| Crystal | Symmetry | Method | Electronic dielectric constant |
|---|---|---|---|
| NbO2I | P4mm, tetragonal | DFT-r2SCAN | 5.66 |